Relaxed structures from a DFT study of W on Si's site near the interface of Si4O5N2 on Si(001)

They can include metastable forms and reference structures, such as a clean host or a free molecule. Learned potentials proposed many of the starting structures, and made any amorphous part.

A periodic cell (H6N22O54Si153W, charge +1, net moment 1 μB), relaxed in HSE06:
236
Lattice="11.5491 0 0 0 11.5491 0 -0.5436 -0.5228 28.8671" pbc="T T T"
O 10.909 7.331 0.176
O 3.304 11.324 0.345
O 0.394 11.373 0.346
Si 10.302 11.433 0.528
O 5.15 6.029 0.611
Si 4.946 11.252 0.642
Si 4.571 7.538 0.668
Si 5.218 3.301 0.847
Si 2.265 3.461 0.76
Si 9.203 3.853 0.78
Si 9.461 7.468 1.021
Si 2.272 7.552 1.041
Si 1.852 11.328 1.149
O 5.56 8.08 1.839
Si 9.557 1.768 1.897
Si 1.772 5.486 2.037
Si 9.543 9.594 1.989
Si 5.489 1.462 2.148
Si 5.454 5.255 2.066
Si 1.873 1.763 2.334
Si 9.314 5.585 2.333
Si 5.526 9.663 2.306
Si 1.809 9.394 2.393
Si 7.568 1.718 3.313
Si 7.602 9.66 3.416
Si 11.363 1.853 3.468
Si 3.626 5.545 3.526
Si 11.387 5.549 3.459
Si 7.33 5.638 3.498
Si 11.333 9.451 3.534
Si 3.739 1.703 3.695
Si 3.68 9.551 3.753
Si 7.484 3.655 4.771
Si 11.347 7.496 4.834
Si 7.472 7.638 4.758
Si 11.364 11.434 4.815
Si 7.574 -0.071 4.856
Si 3.7 3.681 4.947
Si 11.371 3.703 4.899
Si 3.683 7.503 4.892
Si 3.651 11.417 5.089
Si 9.475 -0.113 6.217
Si 9.404 3.698 6.191
Si 1.725 7.53 6.206
Si 9.398 7.53 6.159
Si 5.615 7.561 6.22
Si 1.744 3.681 6.262
Si 5.638 3.671 6.251
Si 1.669 11.428 6.277
Si 5.658 11.41 6.261
Si 9.441 9.473 7.53
Si 1.72 1.776 7.63
Si 5.618 1.76 7.616
Si 9.449 1.787 7.589
Si 1.741 5.627 7.597
Si 5.643 5.627 7.577
Si 9.413 5.628 7.561
Si 1.704 9.469 7.554
Si 5.606 9.475 7.591
Si 3.673 1.749 8.937
Si 3.692 5.633 8.932
Si 11.35 5.63 8.939
Si 3.637 9.495 8.894
Si 7.537 9.481 8.928
Si 11.353 9.482 8.918
Si 7.532 1.752 8.957
Si 11.36 1.776 8.972
Si 7.53 5.63 8.965
Si -0.178 -0.164 10.322
Si 3.652 -0.169 10.299
Si 7.521 -0.166 10.33
Si -0.177 3.694 10.302
Si 3.681 3.675 10.268
Si 7.52 3.678 10.28
Si -0.176 7.584 10.282
Si 3.656 7.594 10.267
Si 7.532 7.578 10.295
Si 9.434 3.642 11.618
Si 1.769 3.657 11.639
Si 5.597 3.681 11.627
Si 9.463 7.605 11.636
Si 5.581 7.66 11.614
Si 1.758 -0.172 11.696
Si 5.563 -0.165 11.666
Si 9.453 -0.158 11.688
Si 1.744 7.556 11.661
Si 9.481 5.61 12.839
Si 5.537 5.69 12.839
Si 5.564 1.757 13.011
Si 1.755 5.584 12.962
Si 1.744 1.756 13.06
Si 9.441 1.76 13.052
Si 1.803 9.459 13.08
Si 5.615 9.52 13.112
Si 9.446 9.492 13.077
Si 7.513 5.773 14.031
Si -0.215 5.432 14.242
Si 3.698 5.667 14.297
Si -0.187 1.71 14.433
Si 7.479 1.724 14.374
Si 3.678 1.811 14.426
Si -0.153 9.414 14.392
Si 3.712 9.454 14.521
Si 7.554 9.623 14.513
Si 7.33 3.86 15.276
Si -0.125 7.357 15.516
Si 7.527 7.54 15.578
Si 3.614 3.803 15.732
Si -0.185 -0.238 15.791
Si 3.739 -0.102 15.8
Si -0.267 3.612 15.825
Si 3.743 7.463 15.855
Si 7.617 -0.013 16.045
Si 9.065 3.857 16.741
Si 5.622 4.445 16.782
Si 9.483 7.07 16.755
Si 5.783 6.793 16.94
Si 1.695 6.86 16.895
Si 1.749 0.206 16.987
H 1.729 1.706 16.974
Si 1.705 4.367 17.039
Si 5.576 -0.038 17.302
Si 9.677 -0.046 17.45
N 9.289 5.422 17.41
O 8.296 2.752 17.762
O 1.401 7.809 18.207
O 5.362 10.12 18.205
O 6.035 3.949 18.327
N 5.642 1.347 18.416
N 9.759 7.635 18.389
O 9.456 10.231 18.432
O 10.246 1.094 18.515
O 1.978 3.725 18.534
O 6.283 6.973 18.5
Si 6.893 2.598 18.585
Si 9.698 6.017 18.936
Si 1.848 -0.041 19.313
Si 9.379 8.938 19.392
O 11.122 5.458 19.468
Si 4.428 9.948 19.544
N 3.555 -0.099 19.6
O 3.426 8.67 19.557
Si 1.821 8.37 19.65
Si 4.531 1.325 19.772
N 1.047 1.496 19.92
Si 7.137 7.074 19.873
Si 10.876 1.31 20.009
Si 1.919 3.049 20.006
N 7.798 8.674 20.004
N 1.186 9.989 19.971
O 7.39 2.319 20.092
N 8.491 5.951 20.124
N 3.478 2.531 20.553
O 1.36 7.115 20.665
O 10.379 9.028 20.72
O 7.554 -0.298 20.814
O 10.125 2.486 20.844
Si 0.454 5.717 20.805
O 5.41 9.714 20.806
O 10.648 -0.005 20.917
H 6.154 6.849 20.937
O 1.325 4.306 20.959
Si 7.012 9.748 21.058
Si -0.074 10.175 21.117
Si 7.026 1.187 21.212
N 5.352 1.157 21.324
Si 9.029 5.669 21.718
N 10.765 5.892 22.037
H 2.878 0.545 22.077
Si 3.871 1.622 22.05
Si 9.221 2.68 22.188
O 8.639 4.175 22.194
O 7.965 1.677 22.432
O 8.121 6.694 22.585
O 7.315 9.271 22.594
O 0.634 10.278 22.588
Si 7.242 7.827 23.313
O 5.662 7.422 23.385
O 10.145 2.441 23.489
O 3.966 2.049 23.628
H 1.327 4.819 23.715
Si 10.967 6.181 23.721
O 10.792 7.754 24.111
Si 1.058 10.845 24.061
H 7.088 4.414 24.348
N 0.878 5.49 24.322
O 3.26 8.101 24.34
O 2.519 -0.042 24.353
O 0.011 0.459 24.427
O 9.671 5.537 24.482
Si 4.735 7.52 24.701
Si 10.493 1.578 24.778
Si 3.599 1.054 24.896
N 7.848 7.774 24.923
N 0.91 9.491 25.09
N 7.135 4.973 25.188
Si 8.401 6.12 25.31
Si 10.929 8.797 25.345
O 4.913 0.274 25.433
O 4.619 6.037 25.395
Si 2.234 8.535 25.535
O 9.805 9.944 25.454
O 9.261 0.94 25.606
O -0.344 2.67 25.785
N 5.396 8.626 25.843
Si 1.406 5.606 25.952
Si 7.074 8.852 26.042
N 7.286 10.577 26.044
O 3.059 1.987 26.112
Si 5.76 5.165 26.184
O 1.866 7.114 26.232
Si 8.914 11.039 26.265
O 2.442 4.465 26.455
O 2.983 9.418 26.643
Si 5.927 -0.072 26.667
N 5.124 3.696 26.821
O 10.918 8.007 26.754
N 8.895 6.19 26.942
Si 3.437 3.295 27.024
N 0.012 5.365 26.979
Si 4.463 9.112 27.189
O 6.474 1.311 27.31
W -0.41 3.549 27.381
O 6.322 6.039 27.442
Si 10.453 6.624 27.438
O 7.478 8.398 27.555
O 9.244 -0.48 27.855
Si 6.111 2.766 27.948
N 5.108 10.545 27.901
Si 7.643 6.819 27.956
O 4.348 7.899 28.232
O 0.687 2.491 28.372
O 7.526 3.389 28.46
H 1.215 7.259 28.547
N 3.202 2.974 28.732
O 9.991 3.774 28.749

A periodic cell (H6N22O54Si153W, charge +1, net moment 1 μB), relaxed in HSE06:
236
Lattice="11.5491 0 0 0 11.5491 0 -0.5436 -0.5228 28.8671" pbc="T T T"
O 10.933 7.275 0.179
O 3.277 11.314 0.343
Si 2.159 3.285 0.377
O 0.367 11.355 0.353
Si 10.273 11.382 0.546
O 5.007 6.033 0.577
Si 4.925 11.241 0.626
Si 9.258 3.657 0.715
Si 4.529 7.575 0.655
Si 5.194 3.276 0.793
O 1.451 4.753 0.816
Si 9.476 7.423 1.007
Si 2.245 7.78 1.06
Si 1.827 11.369 1.154
O 5.55 8.065 1.823
Si 9.46 1.668 1.952
Si 5.368 5.24 2.009
Si 9.535 9.547 1.991
Si 5.462 1.457 2.124
Si 1.621 5.817 2.129
Si 1.81 1.85 2.221
Si 9.338 5.489 2.222
Si 5.518 9.651 2.292
Si 1.794 9.522 2.482
Si 7.504 1.676 3.349
Si 11.326 1.883 3.43
Si 7.32 5.584 3.389
Si 7.589 9.636 3.409
Si 3.56 5.552 3.493
Si 11.286 5.632 3.527
Si 3.677 1.744 3.617
Si 11.297 9.485 3.566
Si 3.697 9.575 3.775
Si 7.45 3.651 4.747
Si 7.457 7.588 4.703
Si 11.337 -0.068 4.816
Si 3.654 3.693 4.92
Si 11.345 3.724 4.885
Si 3.651 7.507 4.879
Si 11.288 7.554 4.893
Si 7.533 11.444 4.872
Si 3.621 -0.079 5.061
Si 9.445 -0.089 6.217
Si 5.602 3.682 6.225
Si 9.373 3.71 6.175
Si 1.702 7.541 6.211
Si 5.6 7.546 6.186
Si 9.338 7.552 6.18
Si 1.648 -0.105 6.267
Si 1.714 3.69 6.255
Si 5.617 11.427 6.259
Si 1.686 9.486 7.549
Si 9.405 9.499 7.536
Si 1.699 1.788 7.626
Si 5.599 1.779 7.609
Si 9.42 1.809 7.589
Si 1.719 5.634 7.595
Si 5.617 5.63 7.565
Si 9.387 5.636 7.557
Si 5.576 9.473 7.563
Si 3.655 1.762 8.932
Si 3.672 5.64 8.929
Si 11.328 5.638 8.936
Si 3.62 9.498 8.887
Si 7.499 9.505 8.923
Si 11.331 9.493 8.911
Si 7.507 1.773 8.959
Si 11.338 1.788 8.967
Si 7.504 5.637 8.96
Si -0.195 -0.154 10.317
Si 3.642 -0.161 10.291
Si 7.497 -0.147 10.33
Si -0.192 3.704 10.301
Si 3.667 3.685 10.268
Si 7.502 3.693 10.286
Si -0.191 7.595 10.277
Si 3.638 7.602 10.266
Si 7.511 7.593 10.284
Si 1.756 3.667 11.639
Si 5.581 3.693 11.633
Si 9.421 3.654 11.62
Si 9.446 7.617 11.628
Si 5.566 7.672 11.611
Si 1.746 -0.163 11.689
Si 5.545 -0.15 11.671
Si 9.436 -0.147 11.683
Si 1.729 7.567 11.661
Si 9.471 5.625 12.838
Si 5.525 5.704 12.84
Si 5.554 1.769 13.018
Si 1.747 5.596 12.963
Si 1.739 1.764 13.058
Si 9.433 1.77 13.052
Si 1.792 9.471 13.081
Si 5.606 9.531 13.113
Si 9.437 9.502 13.074
Si 7.503 5.786 14.03
Si -0.221 5.45 14.241
Si 3.692 5.678 14.303
Si -0.191 1.719 14.432
Si 7.474 1.734 14.376
Si 3.669 1.82 14.433
Si -0.163 9.431 14.397
Si 3.705 9.462 14.524
Si 7.549 9.631 14.513
Si 7.329 3.872 15.274
Si -0.126 7.372 15.52
Si 7.525 7.55 15.581
Si 3.617 3.814 15.738
Si -0.185 -0.221 15.802
Si 3.738 -0.095 15.806
Si -0.263 3.626 15.818
Si 3.742 7.472 15.863
Si 7.626 -0.006 16.046
Si 9.074 3.87 16.73
Si 5.629 4.45 16.792
Si 9.485 7.081 16.759
Si 5.787 6.8 16.949
Si 1.694 6.877 16.905
Si 1.752 0.204 17.003
H 1.732 1.704 16.995
Si 1.706 4.378 17.043
Si 5.588 -0.036 17.295
N 9.299 5.431 17.408
Si 9.685 -0.025 17.474
O 8.312 2.757 17.744
O 1.403 7.832 18.215
O 5.38 10.123 18.202
O 6.055 3.95 18.332
N 5.664 1.353 18.401
N 9.766 7.641 18.393
O 9.47 10.241 18.443
O 10.247 1.119 18.544
O 1.978 3.722 18.531
O 6.298 6.976 18.505
Si 6.919 2.598 18.582
Si 9.713 6.02 18.937
Si 1.863 -0.04 19.333
Si 9.392 8.944 19.4
O 11.142 5.465 19.459
Si 4.447 9.953 19.542
N 3.577 -0.092 19.592
O 3.441 8.677 19.554
Si 1.837 8.378 19.663
Si 4.558 1.331 19.757
N 1.064 1.495 19.936
Si 7.155 7.07 19.88
Si 10.89 1.32 20.037
Si 1.937 3.049 20.006
N 7.813 8.673 20.013
N 1.21 9.995 20.01
O 7.438 2.305 20.078
N 8.507 5.94 20.125
N 3.502 2.534 20.538
O 1.383 7.114 20.666
O 10.395 9.024 20.725
O 7.583 -0.302 20.832
Si 0.473 5.718 20.801
O 5.428 9.721 20.806
O 10.644 -0.011 20.91
O 10.181 2.484 20.925
H 6.17 6.842 20.941
O 1.346 4.308 20.955
Si 7.029 9.747 21.07
Si -0.072 10.181 21.137
Si 7.069 1.192 21.215
N 5.389 1.172 21.302
Si 9.049 5.657 21.72
Si 3.904 1.618 22.027
N 10.784 5.892 22.028
H 2.915 0.538 22.054
O 8.67 4.17 22.221
Si 9.27 2.678 22.27
O 8.001 1.676 22.446
O 8.144 6.692 22.578
O 7.326 9.263 22.604
O 0.587 10.319 22.625
Si 7.264 7.814 23.316
O 5.684 7.405 23.38
O 4.01 2.028 23.604
O 10.159 2.47 23.605
H 1.286 4.758 23.726
Si 10.989 6.186 23.709
O 10.818 7.758 24.1
Si 1.043 10.871 24.095
O 2.542 -0.072 24.311
H 7.119 4.403 24.334
N 0.899 5.492 24.303
O 3.28 8.101 24.319
O 0.059 0.518 24.532
O 9.701 5.539 24.472
Si 4.749 7.511 24.689
Si 3.63 1.012 24.847
Si 10.523 1.63 24.922
N 7.871 7.755 24.925
N 0.918 9.492 25.099
N 7.158 4.968 25.17
Si 8.434 6.1 25.31
O 4.935 0.235 25.404
O 4.634 6.027 25.388
Si 10.943 8.783 25.351
Si 2.25 8.533 25.513
O 9.82 9.928 25.477
O 9.262 0.921 25.646
N 5.412 8.611 25.833
Si 1.426 5.598 25.93
O 3.078 1.95 26.045
O -0.403 2.668 26.017
Si 7.092 8.831 26.039
N 7.296 10.553 26.045
Si 5.785 5.157 26.163
O 1.908 7.102 26.209
Si 8.921 11.02 26.283
O 2.432 4.405 26.404
O 2.998 9.419 26.621
Si 5.938 -0.094 26.653
O 10.936 7.966 26.746
N 5.15 3.679 26.777
Si 3.472 3.255 26.935
N 8.932 6.152 26.943
N 0.114 5.358 27.038
Si 4.473 9.105 27.169
O 6.476 1.293 27.292
O 6.345 6.003 27.443
Si 10.499 6.574 27.438
O 7.493 8.366 27.55
W -0.123 3.547 27.627
Si 6.133 2.755 27.922
Si 7.672 6.788 27.943
N 5.103 10.538 27.892
O 9.211 11.018 27.882
O 4.354 7.89 28.208
O 7.556 3.369 28.44
N 3.206 2.869 28.618
O 10.081 2.906 28.633
H 1.156 7.473 28.576

A periodic cell (H6N22O54Si153W), relaxed in HSE06:
236
Lattice="11.5491 0 0 0 11.5491 0 -0.5436 -0.5228 28.8671" pbc="T T T"
O 10.914 7.314 0.165
O 0.394 11.313 0.379
O 3.306 11.308 0.36
Si 2.132 3.406 0.621
O 5.136 6.028 0.595
Si 4.948 11.253 0.645
Si 10.31 11.424 0.552
Si 4.559 7.539 0.659
Si 5.135 3.296 0.809
Si 9.241 3.865 0.763
Si 2.256 7.537 1.031
Si 9.474 7.458 1.009
Si 1.856 11.322 1.173
O 5.547 8.07 1.839
Si 9.57 1.775 1.89
Si 5.415 5.237 2.045
Si 1.741 5.445 1.981
Si 9.55 9.579 1.994
Si 5.476 1.475 2.135
Si 1.883 1.778 2.324
Si 9.3 5.58 2.331
Si 5.528 9.653 2.304
Si 1.818 9.377 2.398
Si 7.569 1.717 3.291
Si 11.383 5.544 3.44
Si 7.605 9.642 3.413
Si 11.375 1.841 3.463
Si 3.586 5.531 3.498
Si 7.306 5.625 3.477
Si 11.34 9.44 3.537
Si 3.735 1.693 3.691
Si 3.686 9.537 3.758
Si 7.462 7.619 4.75
Si 7.57 -0.075 4.84
Si 7.482 3.648 4.759
Si 11.348 7.482 4.828
Si 11.365 11.428 4.812
Si 3.699 3.677 4.934
Si 11.373 3.698 4.884
Si 3.679 7.482 4.881
Si 3.655 11.409 5.086
Si 9.396 7.518 6.148
Si 5.637 3.667 6.241
Si 9.406 3.693 6.178
Si 1.726 7.522 6.201
Si 5.61 7.548 6.215
Si 9.472 11.429 6.206
Si 1.745 3.676 6.252
Si 1.671 11.42 6.272
Si 5.662 11.401 6.255
Si 1.708 9.462 7.549
Si 9.439 9.464 7.519
Si 1.723 1.771 7.622
Si 5.621 1.754 7.607
Si 9.451 1.782 7.578
Si 1.745 5.619 7.592
Si 5.646 5.618 7.574
Si 9.416 5.62 7.554
Si 5.608 9.466 7.585
Si 3.676 1.744 8.931
Si 7.535 1.747 8.95
Si 3.696 5.626 8.93
Si 11.354 5.623 8.934
Si 3.641 9.489 8.89
Si 7.539 9.473 8.923
Si 11.354 9.476 8.91
Si 11.363 1.77 8.963
Si 7.535 5.623 8.962
Si -0.173 -0.17 10.315
Si 3.658 -0.174 10.295
Si 7.527 -0.171 10.323
Si -0.171 3.687 10.296
Si 3.687 3.668 10.265
Si 7.527 3.671 10.277
Si -0.171 7.579 10.277
Si 3.661 7.589 10.265
Si 7.538 7.572 10.293
Si 9.441 3.637 11.615
Si 1.775 3.652 11.635
Si 5.604 3.675 11.624
Si 9.471 7.601 11.634
Si 5.588 7.655 11.612
Si 1.763 -0.176 11.692
Si 5.57 -0.169 11.663
Si 9.459 -0.162 11.683
Si 1.749 7.555 11.659
Si 9.49 5.606 12.836
Si 5.546 5.685 12.835
Si 5.574 1.752 13.01
Si 1.764 5.58 12.959
Si 1.753 1.752 13.057
Si 9.45 1.756 13.05
Si 1.808 9.457 13.082
Si 5.625 9.517 13.111
Si 9.456 9.49 13.077
Si 7.522 5.77 14.027
Si -0.205 5.432 14.239
Si 3.709 5.661 14.295
Si -0.178 1.708 14.432
Si 7.49 1.72 14.374
Si 3.687 1.807 14.425
Si -0.146 9.418 14.401
Si 3.722 9.451 14.521
Si 7.565 9.621 14.514
Si 7.343 3.857 15.273
Si -0.114 7.355 15.517
Si 7.541 7.537 15.575
Si 3.628 3.8 15.732
Si -0.174 -0.23 15.803
Si 3.751 -0.104 15.801
Si -0.254 3.612 15.822
Si 3.757 7.458 15.851
Si 7.634 -0.014 16.05
Si 9.08 3.856 16.736
Si 5.638 4.442 16.783
Si 9.496 7.065 16.758
Si 5.799 6.792 16.94
Si 1.71 6.855 16.893
Si 1.765 0.207 16.994
H 1.746 1.706 16.975
Si 1.718 4.361 17.042
Si 5.591 -0.038 17.3
N 9.301 5.419 17.41
Si 9.695 -0.035 17.475
O 8.313 2.746 17.753
O 1.423 7.811 18.201
O 5.378 10.119 18.199
O 6.056 3.947 18.326
N 5.662 1.348 18.412
N 9.771 7.63 18.389
O 9.482 10.226 18.435
O 1.991 3.715 18.533
O 6.303 6.977 18.495
O 10.248 1.099 18.557
Si 6.915 2.596 18.586
Si 9.707 6.012 18.941
Si 1.865 -0.042 19.32
Si 9.4 8.933 19.396
O 11.135 5.455 19.463
Si 4.448 9.948 19.542
N 3.576 -0.099 19.595
Si 1.842 8.366 19.648
O 3.448 8.668 19.554
Si 4.554 1.325 19.772
N 1.064 1.49 19.932
Si 7.152 7.076 19.876
Si 1.935 3.045 20.012
N 7.817 8.677 20.003
N 1.206 9.984 19.964
Si 10.893 1.302 20.051
O 7.422 2.32 20.088
N 8.499 5.946 20.123
N 3.497 2.528 20.551
O 1.377 7.111 20.655
O 10.406 9.012 20.715
O 7.581 -0.29 20.81
Si 0.46 5.717 20.808
O 5.434 9.722 20.8
O 10.673 -0.028 20.935
O 10.168 2.468 20.92
H 6.155 6.855 20.927
O 1.335 4.304 20.953
Si 7.036 9.757 21.06
Si -0.045 10.155 21.126
Si 7.061 1.196 21.219
N 5.383 1.166 21.317
Si 9.033 5.673 21.728
Si 3.898 1.615 22.049
N 10.768 5.905 22.028
H 2.917 0.528 22.065
O 8.651 4.176 22.198
Si 9.255 2.688 22.264
O 7.992 1.678 22.448
O 8.11 6.712 22.56
O 7.337 9.287 22.592
O 0.682 10.238 22.581
Si 7.25 7.842 23.317
O 5.664 7.459 23.375
O 3.991 2.041 23.619
O 10.141 2.502 23.593
H 1.26 4.773 23.733
Si 10.97 6.205 23.718
O 10.797 7.781 24.095
Si 1.064 10.839 24.06
O 2.526 -0.041 24.343
O -0.001 0.453 24.342
N 0.881 5.52 24.298
O 3.268 8.128 24.339
H 7.091 4.414 24.356
O 9.654 5.569 24.445
Si 4.743 7.549 24.7
Si 3.61 1.05 24.891
Si 10.589 1.62 24.859
N 7.852 7.789 24.921
N 0.912 9.5 25.104
N 7.131 4.991 25.182
Si 8.403 6.128 25.314
O 4.923 0.27 25.43
O 4.636 6.068 25.389
Si 10.933 8.793 25.359
Si 2.234 8.535 25.54
O 9.814 9.946 25.478
O 9.353 0.961 25.678
O -0.106 2.614 25.831
N 5.408 8.656 25.84
Si 1.379 5.6 25.948
Si 7.09 8.878 26.042
N 7.309 10.606 26.048
O 3.072 1.996 26.084
Si 5.761 5.184 26.184
O 1.86 7.114 26.216
Si 8.946 11.059 26.291
O 2.498 4.505 26.366
O 2.987 9.418 26.648
Si 5.938 -0.059 26.672
O 10.919 7.97 26.744
N 5.123 3.716 26.819
N 8.889 6.203 26.938
Si 3.423 3.319 26.984
N 0.005 5.324 26.951
Si 4.47 9.123 27.19
O 6.465 1.329 27.315
O 6.321 6.058 27.442
Si 10.472 6.566 27.424
W -0.308 3.464 27.479
O 7.479 8.417 27.555
Si 7.65 6.835 27.949
N 5.112 10.556 27.904
O 9.239 11.04 27.887
Si 6.099 2.786 27.956
O 4.356 7.911 28.236
O 0.514 2.103 28.463
O 7.517 3.393 28.486
H 1.211 7.29 28.542
N 3.128 2.961 28.673
O 10.059 3.806 28.823

A periodic cell (H6N22O54Si153W), relaxed in HSE06:
236
Lattice="11.5491 0 0 0 11.5491 0 -0.5436 -0.5228 28.8671" pbc="T T T"
Si 10.774 0.733 -0.001
O 0.578 11.379 0.123
O 10.897 7.393 0.206
O 3.392 11.303 0.357
Si 2.122 3.703 0.618
O 5.082 6.039 0.603
Si 4.556 7.569 0.677
Si 5.029 11.231 0.655
Si 5.123 3.306 0.81
Si 9.183 3.922 0.82
Si 2.255 7.659 1.043
Si 9.45 7.611 1.07
Si 1.919 11.382 1.092
Si 9.611 1.775 1.828
O 5.54 8.057 1.873
Si 5.408 5.254 2.047
Si 9.444 9.774 1.975
Si 5.488 1.478 2.116
Si 1.764 5.609 2.069
Si 1.831 1.891 2.171
Si 9.295 5.681 2.323
Si 5.559 9.642 2.349
Si 1.746 9.484 2.399
Si 7.585 1.677 3.251
Si 11.382 1.854 3.426
Si 3.617 5.582 3.541
Si 7.307 5.62 3.485
Si 11.36 5.589 3.461
Si 11.231 9.454 3.493
Si 7.624 9.562 3.47
Si 3.685 1.747 3.602
Si 3.652 9.575 3.727
Si 7.497 3.623 4.728
Si 11.344 7.533 4.834
Si 7.424 7.591 4.802
Si 7.558 11.444 4.826
Si 11.356 11.427 4.781
Si 3.688 3.687 4.919
Si 11.372 3.708 4.86
Si 3.667 7.538 4.899
Si 3.616 -0.086 5.033
Si 5.631 -0.113 6.217
Si 9.465 -0.097 6.187
Si 1.737 3.684 6.242
Si 5.639 3.659 6.215
Si 9.408 3.696 6.165
Si 1.712 7.535 6.211
Si 5.583 7.549 6.248
Si 9.388 7.523 6.154
Si 1.653 -0.113 6.252
Si 9.416 5.623 7.549
Si 1.702 9.482 7.543
Si 9.433 9.484 7.507
Si 1.714 1.779 7.614
Si 5.61 1.763 7.6
Si 9.447 1.79 7.573
Si 1.74 5.624 7.59
Si 5.624 5.606 7.573
Si 5.59 9.498 7.567
Si 3.667 1.752 8.926
Si 7.529 1.758 8.941
Si 3.685 5.615 8.935
Si 7.526 5.626 8.949
Si 11.35 5.623 8.933
Si 3.633 9.502 8.887
Si 7.528 9.498 8.905
Si 11.346 9.489 8.903
Si 11.357 1.778 8.96
Si -0.177 -0.162 10.313
Si 3.653 -0.165 10.293
Si 7.523 -0.158 10.32
Si -0.174 3.691 10.299
Si 3.677 3.666 10.274
Si 7.521 3.679 10.274
Si -0.174 7.587 10.267
Si 3.659 7.592 10.254
Si 7.53 7.585 10.271
Si 9.436 3.641 11.614
Si 1.768 3.652 11.643
Si 5.601 3.679 11.626
Si 9.463 7.607 11.62
Si 5.585 7.66 11.602
Si 1.76 -0.17 11.691
Si 5.567 -0.161 11.661
Si 9.456 -0.155 11.681
Si 1.747 7.558 11.651
Si 9.487 5.614 12.832
Si 5.545 5.692 12.834
Si 5.573 1.757 13.012
Si 1.762 5.586 12.958
Si 1.751 1.752 13.064
Si 9.449 1.76 13.052
Si 1.81 9.459 13.075
Si 5.623 9.52 13.104
Si 9.454 9.492 13.068
Si 7.521 5.773 14.028
Si -0.207 5.438 14.239
Si 3.708 5.667 14.295
Si -0.178 1.708 14.437
Si 7.49 1.723 14.376
Si 3.687 1.809 14.429
Si -0.145 9.416 14.39
Si 3.724 9.454 14.519
Si 7.564 9.622 14.508
Si 7.346 3.86 15.277
Si -0.112 7.36 15.52
Si 7.542 7.54 15.577
Si 3.632 3.805 15.733
Si -0.168 -0.239 15.798
Si 3.756 -0.103 15.804
Si -0.251 3.616 15.824
Si 3.757 7.462 15.855
Si 7.636 -0.016 16.046
Si 9.085 3.86 16.739
Si 5.642 4.442 16.789
Si 9.499 7.074 16.76
Si 5.8 6.792 16.942
Si 1.711 6.863 16.901
Si 1.768 0.194 16.999
H 1.746 1.694 16.991
Si 1.724 4.365 17.044
Si 5.598 -0.041 17.305
N 9.307 5.425 17.41
Si 9.699 -0.044 17.463
O 8.322 2.752 17.762
O 1.422 7.815 18.214
O 5.384 10.114 18.205
O 6.061 3.942 18.332
N 5.675 1.341 18.422
N 9.778 7.635 18.395
O 9.477 10.231 18.442
O 10.269 1.095 18.531
O 2.005 3.714 18.534
O 6.306 6.978 18.499
Si 6.925 2.593 18.593
Si 9.717 6.014 18.939
Si 1.878 -0.05 19.328
Si 9.403 8.938 19.403
O 11.144 5.457 19.464
Si 4.454 9.943 19.548
N 3.588 -0.101 19.607
O 3.45 8.666 19.562
Si 1.844 8.364 19.663
Si 4.57 1.321 19.783
N 1.08 1.487 19.926
Si 7.157 7.071 19.876
Si 10.908 1.308 20.023
Si 1.95 3.041 20.01
N 7.822 8.671 20.013
N 1.217 9.985 19.997
O 7.434 2.311 20.095
N 8.505 5.939 20.12
N 3.511 2.525 20.558
O 1.38 7.105 20.668
O 10.405 9.028 20.728
O 7.587 -0.303 20.834
Si 0.47 5.706 20.811
O 5.437 9.715 20.808
O 10.675 -0.009 20.925
O 10.18 2.49 20.867
H 6.165 6.845 20.93
O 1.346 4.296 20.953
Si 7.038 9.743 21.073
Si -0.049 10.173 21.142
Si 7.082 1.19 21.232
N 5.4 1.17 21.334
Si 9.037 5.659 21.72
N 10.773 5.872 22.031
H 2.928 0.529 22.074
Si 3.909 1.616 22.058
Si 9.295 2.688 22.228
O 8.659 4.163 22.198
O 8.047 1.666 22.443
O 8.12 6.692 22.563
O 7.329 9.261 22.605
O 0.644 10.284 22.617
Si 7.254 7.813 23.324
O 5.67 7.417 23.388
O 10.258 2.514 23.516
O 3.99 2.038 23.632
Si 10.96 6.176 23.718
H 1.105 4.606 23.852
O 10.834 7.76 24.045
Si 1.092 10.835 24.096
N 0.831 5.444 24.347
O 2.58 -0.092 24.352
H 7.091 4.424 24.364
O 3.26 8.074 24.36
O 0.113 0.511 24.457
O 9.656 5.561 24.477
Si 4.746 7.519 24.711
Si 10.614 1.656 24.824
Si 3.634 1.029 24.896
N 7.865 7.768 24.925
N 0.924 9.473 25.114
N 7.142 4.976 25.207
Si 10.939 8.76 25.321
O 4.96 0.276 25.427
O 4.636 6.045 25.415
Si 8.409 6.117 25.352
O 9.83 9.929 25.363
O 9.308 0.97 25.484
Si 2.231 8.487 25.562
N 5.412 8.641 25.829
O -0.212 2.696 25.882
Si 1.339 5.544 25.983
Si 7.096 8.861 26.034
N 7.321 10.59 25.999
O 3.079 1.957 26.104
Si 8.955 11.065 26.135
Si 5.773 5.175 26.207
O 1.825 7.059 26.225
O 2.45 4.436 26.375
Si 5.972 -0.068 26.667
O 10.909 7.898 26.684
O 2.99 9.361 26.672
N 5.127 3.697 26.809
Si 3.439 3.297 26.979
N 8.896 6.176 26.979
N 0.02 5.226 27.109
Si 4.492 9.11 27.19
O 6.495 1.322 27.319
O 6.333 6.041 27.467
Si 10.466 6.557 27.49
O 7.482 8.407 27.539
W -0.319 3.353 27.63
O 9.328 -0.439 27.704
N 5.15 10.542 27.888
Si 6.092 2.771 27.961
Si 7.654 6.839 27.99
O 10.839 1.617 28.173
O 4.407 7.911 28.25
O 7.487 3.408 28.511
H 1.198 7.298 28.538
N 3.115 3.011 28.667
O 9.964 3.9 28.755
